- BaPd5Ge2 (Immm): r2SCAN meta-GGA unscreened intraband plasma energy 3.93 eV, unscreened plasma energy (minimum over polarisation directions) 3.43 eV, lowest plasmon energy ħω_pl 12.06 eV, plasmonic FOM (−Re ε/Im ε) at 633 nm 0.13, αs (opaque sample) 43 %, daylight transmittance of a 10 nm film 28 %
- Ba5Ge2Br2 (Cmce, No. 64): r2SCAN+rVV10 computed smallest direct gap 0.31 eV